A Zn atom (bonded to 4 O at 1.94 to 2.12 Å) in a-InGaZnO4 model prepared by cooling at 3 K/ps (defect-free, quenched sample 1) was studied in DFT-r2SCAN (remark: such values missed their lab check; a learned potential made the glass), where its electric quadrupole interaction constant C_Q(⁶⁷Zn) equals 15.9 MHz and its asymmetry η_Q of the quadrupole coupling tensor equals 0.48.